At the rVV10 level, tetragonal AgH4MoNO4 [I-4] shows a formation energy of -1.01 eV/atom. According to HSE06, trigonal CuScS2 [P3m1] has a formation energy of -1.51 eV/atom. At the HSE06 level, tetragonal CdInIr2 [P4/mmm] shows a formation energy of -0.04 eV/atom. According to HSE06, monoclinic Zn2Ca2SrP4 [C2/m] has a formation energy of -0.93 eV/atom.